Relaxed structures from a DFT study of the reaction WCl5 → WCl4* + Cl* (dissociative adsorption) on bare Pd(111)

They can include metastable forms and reference structures, such as a clean host or a free molecule. Learned potentials proposed many of the starting structures, and made any amorphous part.

A slab (Cl5Pd64W, net moment 23.4 μB), relaxed in r2SCAN+rVV10 with the first 32 atoms held:
70
Lattice="11.0037 0 0 -5.5019 9.5295 0 0 0 25" pbc="T T F"
Pd 0 1.589 6
Pd 2.751 1.589 6
Pd 5.503 1.589 6
Pd 8.254 1.589 6
Pd -1.375 3.971 6
Pd 1.375 3.971 6
Pd 4.127 3.971 6
Pd 6.878 3.971 6
Pd -2.751 6.354 6
Pd 0 6.354 6
Pd 2.751 6.354 6
Pd 5.503 6.354 6
Pd -4.127 8.736 6
Pd -1.376 8.736 6
Pd 1.375 8.736 6
Pd 4.127 8.736 6
Pd 1.375 0.794 8.246
Pd 4.127 0.794 8.246
Pd 6.878 0.794 8.246
Pd 9.629 0.794 8.246
Pd 0 3.177 8.246
Pd 2.751 3.177 8.246
Pd 5.503 3.177 8.246
Pd 8.254 3.177 8.246
Pd -1.375 5.559 8.246
Pd 1.375 5.559 8.246
Pd 4.127 5.559 8.246
Pd 6.878 5.559 8.246
Pd -2.751 7.942 8.246
Pd 0 7.942 8.246
Pd 2.751 7.942 8.246
Pd 5.503 7.942 8.246
Pd 1.369 2.387 10.462
Pd 4.132 2.386 10.475
Pd 6.884 2.375 10.474
Pd 9.61 2.377 10.506
Pd -2.749 4.764 10.465
Pd -0.004 4.785 10.507
Pd 2.754 4.77 10.48
Pd 5.504 4.765 10.466
Pd -4.125 7.146 10.466
Pd -1.366 7.147 10.474
Pd 1.392 7.134 10.486
Pd 4.125 7.148 10.487
Pd -2.75 9.524 10.476
Pd 0.011 9.524 10.47
Pd 2.771 9.523 10.486
Pd 5.5 9.525 10.48
Pd 0.025 1.605 12.721
Pd 2.756 1.586 12.717
Pd 5.485 1.596 12.722
Pd 1.374 3.94 12.721
Pd -1.375 3.97 12.732
Pd 4.133 3.951 12.73
Pd 6.879 3.977 12.713
Pd -2.755 6.349 12.713
Pd 5.544 6.329 12.71
Pd -4.106 8.741 12.73
Pd -1.388 8.747 12.724
Pd 1.386 8.732 12.716
Pd 8.249 1.627 12.787
Pd -0.034 6.336 12.786
Pd 2.734 6.343 12.791
Pd 4.125 8.756 12.792
W 2.608 8.025 14.886
Cl 7.588 0.886 15.003
Cl 0.262 7.323 14.993
Cl 3.243 5.702 15.094
Cl 4.948 8.59 15.091
Cl 2.485 8.092 17.193

A slab (Cl5Pd64W, net moment 23.4 μB), relaxed in r2SCAN+rVV10 with the first 32 atoms held:
70
Lattice="11.0037 0 0 -5.5019 9.5295 0 0 0 25" pbc="T T F"
Pd 0 1.589 6
Pd 2.751 1.589 6
Pd 5.503 1.589 6
Pd 8.254 1.589 6
Pd -1.375 3.971 6
Pd 1.375 3.971 6
Pd 4.127 3.971 6
Pd 6.878 3.971 6
Pd -2.751 6.354 6
Pd 0 6.354 6
Pd 2.751 6.354 6
Pd 5.503 6.354 6
Pd -4.127 8.736 6
Pd -1.376 8.736 6
Pd 1.375 8.736 6
Pd 4.127 8.736 6
Pd 1.375 0.794 8.246
Pd 4.127 0.794 8.246
Pd 6.878 0.794 8.246
Pd 9.629 0.794 8.246
Pd 0 3.177 8.246
Pd 2.751 3.177 8.246
Pd 5.503 3.177 8.246
Pd 8.254 3.177 8.246
Pd -1.375 5.559 8.246
Pd 1.375 5.559 8.246
Pd 4.127 5.559 8.246
Pd 6.878 5.559 8.246
Pd -2.751 7.942 8.246
Pd 0 7.942 8.246
Pd 2.751 7.942 8.246
Pd 5.503 7.942 8.246
Pd 2.745 0.004 10.485
Pd 5.51 0.003 10.466
Pd -1.373 2.381 10.467
Pd 1.38 2.384 10.471
Pd 4.128 2.391 10.474
Pd 6.881 2.397 10.493
Pd 0.013 4.751 10.501
Pd 2.749 4.774 10.477
Pd 5.5 4.767 10.48
Pd 8.243 4.754 10.494
Pd -1.374 7.139 10.465
Pd 1.375 7.148 10.47
Pd 4.119 7.145 10.477
Pd 6.871 7.143 10.475
Pd -5.5 9.526 10.471
Pd 2.769 9.526 10.499
Pd -0.002 1.59 12.712
Pd 2.763 1.567 12.734
Pd 5.507 1.567 12.716
Pd 8.254 1.593 12.727
Pd -1.379 3.967 12.727
Pd 4.155 3.984 12.741
Pd 5.506 6.322 12.743
Pd -2.729 6.359 12.716
Pd -0.031 6.363 12.727
Pd -4.101 8.737 12.734
Pd -1.376 8.736 12.718
Pd 1.352 8.757 12.728
Pd 1.336 3.949 12.765
Pd 6.901 3.956 12.805
Pd 2.728 6.366 12.753
Pd 4.125 8.782 12.762
Cl 2.767 3.527 14.927
W 4.13 5.553 14.854
Cl 5.229 7.732 14.928
Cl 6.232 4.328 15.073
Cl 2.042 6.775 15.064
Cl 4.169 5.529 17.165

A slab (Cl5Pd64W, net moment 23.4 μB), relaxed in r2SCAN+rVV10 with the first 32 atoms held:
70
Lattice="11.0037 0 0 -5.5019 9.5295 0 0 0 25" pbc="T T F"
Pd 0 1.589 6
Pd 2.751 1.589 6
Pd 5.503 1.589 6
Pd 8.254 1.589 6
Pd -1.375 3.971 6
Pd 1.375 3.971 6
Pd 4.127 3.971 6
Pd 6.878 3.971 6
Pd -2.751 6.354 6
Pd 0 6.354 6
Pd 2.751 6.354 6
Pd 5.503 6.354 6
Pd -4.127 8.736 6
Pd -1.376 8.736 6
Pd 1.375 8.736 6
Pd 4.127 8.736 6
Pd 1.375 0.794 8.246
Pd 4.127 0.794 8.246
Pd 6.878 0.794 8.246
Pd 9.629 0.794 8.246
Pd 0 3.177 8.246
Pd 2.751 3.177 8.246
Pd 5.503 3.177 8.246
Pd 8.254 3.177 8.246
Pd -1.375 5.559 8.246
Pd 1.375 5.559 8.246
Pd 4.127 5.559 8.246
Pd 6.878 5.559 8.246
Pd -2.751 7.942 8.246
Pd 0 7.942 8.246
Pd 2.751 7.942 8.246
Pd 5.503 7.942 8.246
Pd 2.744 0 10.485
Pd 5.511 0.005 10.463
Pd -1.372 2.383 10.465
Pd 1.379 2.384 10.464
Pd 4.125 2.389 10.482
Pd 6.884 2.4 10.503
Pd 5.488 4.748 10.486
Pd 0.005 4.763 10.469
Pd 2.756 4.771 10.491
Pd 8.246 4.762 10.477
Pd -1.371 7.143 10.47
Pd 1.383 7.144 10.48
Pd 4.112 7.142 10.483
Pd 6.872 7.142 10.468
Pd -5.499 9.523 10.472
Pd 2.774 9.525 10.506
Pd 0.008 1.6 12.711
Pd 2.755 1.571 12.728
Pd 5.51 1.563 12.72
Pd 8.258 1.595 12.728
Pd -1.357 3.97 12.716
Pd 1.347 3.952 12.716
Pd 5.516 6.335 12.703
Pd -2.72 6.364 12.717
Pd -0.01 6.36 12.725
Pd -4.103 8.737 12.743
Pd -1.372 8.735 12.719
Pd 1.356 8.757 12.721
Pd 4.158 3.97 12.804
Pd 6.926 3.959 12.787
Pd 2.758 6.377 12.798
Pd 4.13 8.786 12.775
W 4.328 5.675 14.884
Cl 5.09 8.017 14.922
Cl 6.592 4.75 15.03
Cl 3.444 3.446 15.094
Cl 2.07 6.495 15.119
Cl 4.476 5.782 17.19

A slab (Cl5Pd64W, net moment 23.4 μB), relaxed in r2SCAN+rVV10 with the first 32 atoms held:
70
Lattice="11.0037 0 0 -5.5019 9.5295 0 0 0 25" pbc="T T F"
Pd 0 1.588 6
Pd 2.751 1.588 6
Pd 5.502 1.588 6
Pd 8.254 1.588 6
Pd -1.376 3.971 6
Pd 1.376 3.971 6
Pd 4.127 3.971 6
Pd 6.878 3.971 6
Pd -2.751 6.354 6
Pd 0 6.354 6
Pd 2.751 6.354 6
Pd 5.502 6.354 6
Pd -4.127 8.736 6
Pd -1.376 8.736 6
Pd 1.376 8.736 6
Pd 4.127 8.736 6
Pd 1.376 0.794 8.246
Pd 4.127 0.794 8.246
Pd 6.878 0.794 8.246
Pd 9.629 0.794 8.246
Pd 0 3.177 8.246
Pd 2.751 3.177 8.246
Pd 5.502 3.177 8.246
Pd 8.254 3.177 8.246
Pd -1.376 5.56 8.246
Pd 1.376 5.56 8.246
Pd 4.127 5.56 8.246
Pd 6.878 5.56 8.246
Pd -2.751 7.942 8.246
Pd 0 7.942 8.246
Pd 2.751 7.942 8.246
Pd 5.502 7.942 8.246
Pd 2.76 0.004 10.483
Pd 10.999 0.003 10.466
Pd -1.376 2.397 10.493
Pd 1.377 2.39 10.474
Pd 4.126 2.384 10.471
Pd 6.88 2.381 10.465
Pd -2.737 4.754 10.492
Pd 0.006 4.768 10.479
Pd 2.757 4.773 10.475
Pd 5.492 4.751 10.502
Pd -1.366 7.142 10.474
Pd 1.386 7.146 10.475
Pd 4.132 7.149 10.469
Pd 6.879 7.139 10.466
Pd 0.003 9.525 10.471
Pd 2.736 9.525 10.502
Pd 0.003 1.568 12.716
Pd 2.748 1.566 12.731
Pd 5.512 1.588 12.71
Pd 8.26 1.595 12.728
Pd 1.358 3.985 12.739
Pd 6.892 3.968 12.726
Pd 0.009 6.322 12.74
Pd -2.763 6.359 12.714
Pd 2.783 6.365 12.745
Pd 5.541 6.363 12.73
Pd -4.118 8.737 12.717
Pd -1.393 8.736 12.731
Pd 4.158 8.757 12.731
Pd 4.174 3.948 12.767
Pd -1.386 3.958 12.807
Pd 1.386 8.78 12.766
Cl 2.763 3.54 14.928
W 1.403 5.563 14.85
Cl 0.313 7.745 14.924
Cl -0.701 4.342 15.073
Cl 3.497 6.784 15.054
Cl 1.373 5.548 17.162

A slab (Cl5Pd64W, net moment 23.4 μB), relaxed in r2SCAN+rVV10 with the first 32 atoms held:
70
Lattice="11.0037 0 0 -5.5019 9.5295 0 0 0 25" pbc="T T F"
Pd 0 1.589 6
Pd 2.751 1.589 6
Pd 5.503 1.589 6
Pd 8.254 1.589 6
Pd -1.375 3.971 6
Pd 1.375 3.971 6
Pd 4.127 3.971 6
Pd 6.878 3.971 6
Pd -2.751 6.354 6
Pd 0 6.354 6
Pd 2.751 6.354 6
Pd 5.503 6.354 6
Pd -4.127 8.736 6
Pd -1.376 8.736 6
Pd 1.375 8.736 6
Pd 4.127 8.736 6
Pd 1.375 0.794 8.246
Pd 4.127 0.794 8.246
Pd 6.878 0.794 8.246
Pd 9.629 0.794 8.246
Pd 0 3.177 8.246
Pd 2.751 3.177 8.246
Pd 5.503 3.177 8.246
Pd 8.254 3.177 8.246
Pd -1.375 5.559 8.246
Pd 1.375 5.559 8.246
Pd 4.127 5.559 8.246
Pd 6.878 5.559 8.246
Pd -2.751 7.942 8.246
Pd 0 7.942 8.246
Pd 2.751 7.942 8.246
Pd 5.503 7.942 8.246
Pd 0 0.017 10.503
Pd 8.257 0.004 10.465
Pd 1.369 2.387 10.475
Pd 4.132 2.385 10.469
Pd 6.888 2.378 10.484
Pd 9.617 2.379 10.505
Pd -2.734 4.756 10.502
Pd -0.003 4.777 10.504
Pd 2.738 4.759 10.503
Pd 5.507 4.763 10.469
Pd -4.122 7.146 10.469
Pd -1.366 7.141 10.484
Pd 1.376 7.143 10.465
Pd 4.134 7.144 10.458
Pd -2.75 9.525 10.469
Pd 0.006 9.527 10.475
Pd 2.774 1.577 12.712
Pd 5.49 1.587 12.72
Pd 4.151 3.971 12.738
Pd 6.852 3.978 12.725
Pd 2.776 6.348 12.741
Pd 5.526 6.341 12.743
Pd -2.769 6.373 12.725
Pd -4.114 8.717 12.739
Pd -1.38 8.748 12.72
Pd 1.404 8.72 12.723
Pd 4.144 8.72 12.739
Pd 0.012 1.526 12.752
Pd 8.228 1.588 12.803
Pd -1.436 4.007 12.755
Pd 1.438 3.995 12.752
Pd -0.012 6.376 12.802
Cl -0.009 3.185 14.558
W 2.94 7.833 14.747
Cl 7.772 0.566 15.116
Cl 0.641 7.298 15.115
Cl 3.373 5.76 15.664
Cl 4.959 8.484 15.656

A slab (Cl5Pd64W, net moment 23.4 μB), relaxed in r2SCAN+rVV10 with the first 32 atoms held:
70
Lattice="11.0037 0 0 -5.5019 9.5295 0 0 0 25" pbc="T T F"
Pd 0 1.589 6
Pd 2.751 1.589 6
Pd 5.503 1.589 6
Pd 8.254 1.589 6
Pd -1.375 3.971 6
Pd 1.375 3.971 6
Pd 4.127 3.971 6
Pd 6.878 3.971 6
Pd -2.751 6.354 6
Pd 0 6.354 6
Pd 2.751 6.354 6
Pd 5.503 6.354 6
Pd -4.127 8.736 6
Pd -1.376 8.736 6
Pd 1.375 8.736 6
Pd 4.127 8.736 6
Pd 1.375 0.794 8.246
Pd 4.127 0.794 8.246
Pd 6.878 0.794 8.246
Pd 9.629 0.794 8.246
Pd 0 3.177 8.246
Pd 2.751 3.177 8.246
Pd 5.503 3.177 8.246
Pd 8.254 3.177 8.246
Pd -1.375 5.559 8.246
Pd 1.375 5.559 8.246
Pd 4.127 5.559 8.246
Pd 6.878 5.559 8.246
Pd -2.751 7.942 8.246
Pd 0 7.942 8.246
Pd 2.751 7.942 8.246
Pd 5.503 7.942 8.246
Pd -0.001 0.017 10.503
Pd 8.258 0.004 10.466
Pd 1.37 2.388 10.474
Pd 4.132 2.386 10.468
Pd 6.888 2.379 10.482
Pd 9.617 2.38 10.505
Pd -2.732 4.756 10.502
Pd -0.002 4.778 10.504
Pd 2.738 4.761 10.503
Pd 5.507 4.764 10.469
Pd -4.122 7.146 10.469
Pd -1.366 7.142 10.482
Pd 1.376 7.144 10.466
Pd 4.134 7.145 10.46
Pd -2.75 9.526 10.469
Pd 0.007 9.527 10.475
Pd 2.775 1.578 12.712
Pd 5.491 1.592 12.718
Pd 4.152 3.973 12.736
Pd 6.855 3.979 12.724
Pd 5.528 6.341 12.743
Pd -2.767 6.373 12.724
Pd 2.777 6.351 12.748
Pd -4.113 8.718 12.737
Pd -1.381 8.748 12.719
Pd 1.404 8.722 12.723
Pd 4.145 8.72 12.747
Pd 0.014 1.526 12.75
Pd 8.23 1.591 12.8
Pd -1.434 4.008 12.758
Pd 1.44 3.996 12.75
Pd -0.011 6.378 12.801
Cl -0.001 3.184 14.556
W 2.928 7.844 14.752
Cl 7.746 0.574 15.118
Cl 0.632 7.299 15.123
Cl 3.368 5.77 15.661
Cl 4.943 8.508 15.66

A slab (Cl5Pd64W, net moment 23.4 μB), relaxed in r2SCAN+rVV10 with the first 32 atoms held:
70
Lattice="11.0037 0 0 -5.5019 9.5295 0 0 0 25" pbc="T T F"
Pd 0 1.589 6
Pd 2.751 1.589 6
Pd 5.503 1.589 6
Pd 8.254 1.589 6
Pd -1.375 3.971 6
Pd 1.375 3.971 6
Pd 4.127 3.971 6
Pd 6.878 3.971 6
Pd -2.751 6.354 6
Pd 0 6.354 6
Pd 2.751 6.354 6
Pd 5.503 6.354 6
Pd -4.127 8.736 6
Pd -1.376 8.736 6
Pd 1.375 8.736 6
Pd 4.127 8.736 6
Pd 1.375 0.794 8.246
Pd 4.127 0.794 8.246
Pd 6.878 0.794 8.246
Pd 9.629 0.794 8.246
Pd 0 3.177 8.246
Pd 2.751 3.177 8.246
Pd 5.503 3.177 8.246
Pd 8.254 3.177 8.246
Pd -1.375 5.559 8.246
Pd 1.375 5.559 8.246
Pd 4.127 5.559 8.246
Pd 6.878 5.559 8.246
Pd -2.751 7.942 8.246
Pd 0 7.942 8.246
Pd 2.751 7.942 8.246
Pd 5.503 7.942 8.246
Pd 0.007 0.003 10.466
Pd 2.75 0.013 10.502
Pd 8.252 0.001 10.469
Pd -1.361 2.378 10.496
Pd 1.368 2.377 10.496
Pd 4.127 2.381 10.471
Pd 6.886 2.389 10.463
Pd -2.746 4.782 10.5
Pd 0.018 4.753 10.502
Pd 2.748 4.762 10.484
Pd 5.488 4.757 10.504
Pd -4.119 7.145 10.463
Pd -1.38 7.139 10.479
Pd 1.377 7.146 10.476
Pd 4.125 7.139 10.456
Pd 0.006 9.52 10.476
Pd 2.765 1.522 12.736
Pd 5.525 1.574 12.712
Pd 8.241 1.592 12.722
Pd -1.398 3.973 12.731
Pd 6.899 3.954 12.733
Pd 5.517 6.336 12.745
Pd -0.007 6.368 12.721
Pd 2.744 6.353 12.745
Pd -4.171 8.71 12.744
Pd -1.348 8.72 12.717
Pd 4.102 8.742 12.697
Pd -0.023 1.584 12.813
Pd 1.314 4.003 12.756
Pd 4.19 3.992 12.752
Pd -2.742 6.346 12.815
Pd 1.388 8.737 12.76
Cl 2.741 3.181 14.55
W 5.239 7.793 14.726
Cl -3.414 7.403 15.075
Cl 0.221 0.526 15.182
Cl 3.03 8.298 15.362
Cl 4.952 5.84 15.878

A slab (Cl5Pd64W, net moment 23 μB), relaxed in r2SCAN+rVV10 with the first 32 atoms held:
70
Lattice="11.0037 0 0 -5.5019 9.5295 0 0 0 25" pbc="T T F"
Pd 0 1.588 6
Pd 2.751 1.588 6
Pd 5.502 1.588 6
Pd 8.254 1.588 6
Pd -1.376 3.971 6
Pd 1.376 3.971 6
Pd 4.127 3.971 6
Pd 6.878 3.971 6
Pd -2.751 6.354 6
Pd 0 6.354 6
Pd 2.751 6.354 6
Pd 5.502 6.354 6
Pd -4.127 8.736 6
Pd -1.376 8.736 6
Pd 1.376 8.736 6
Pd 4.127 8.736 6
Pd 1.376 0.794 8.246
Pd 4.127 0.794 8.246
Pd 6.878 0.794 8.246
Pd 9.629 0.794 8.246
Pd 0 3.177 8.246
Pd 2.751 3.177 8.246
Pd 5.502 3.177 8.246
Pd 8.254 3.177 8.246
Pd -1.376 5.56 8.246
Pd 1.376 5.56 8.246
Pd 4.127 5.56 8.246
Pd 6.878 5.56 8.246
Pd -2.751 7.942 8.246
Pd 0 7.942 8.246
Pd 2.751 7.942 8.246
Pd 5.502 7.942 8.246
Pd 1.374 2.353 10.438
Pd -0.013 4.768 10.427
Pd 2.776 4.786 10.448
Pd 5.505 0.002 10.468
Pd 8.268 -0.001 10.507
Pd 10.996 0.008 10.508
Pd -1.369 2.396 10.505
Pd 4.127 2.4 10.49
Pd 6.883 2.384 10.464
Pd -2.744 4.759 10.499
Pd 5.495 4.77 10.536
Pd 4.125 7.149 10.509
Pd 6.881 7.13 10.501
Pd -1.387 7.152 10.467
Pd 1.392 7.155 10.472
Pd -2.768 9.513 10.489
Pd 1.409 3.907 12.566
Pd 2.784 1.569 12.713
Pd 5.517 1.596 12.724
Pd 8.244 1.614 12.728
Pd 6.892 3.947 12.73
Pd -0.025 6.41 12.671
Pd -1.353 8.762 12.722
Pd 0.013 1.597 12.81
Pd 4.105 3.949 12.846
Pd -1.312 3.999 12.829
Pd -2.725 6.349 12.798
Pd 2.641 6.311 12.848
Pd 5.488 6.283 12.76
Pd -4.073 8.754 12.753
Pd 1.352 8.765 12.751
Pd 4.049 8.755 12.765
W 0.699 5.046 14.609
Cl 5.496 7.934 14.551
Cl 2.966 4.362 15.116
Cl 0.134 2.801 15.168
Cl -1.573 5.533 15.181
Cl 1.268 7.008 15.663
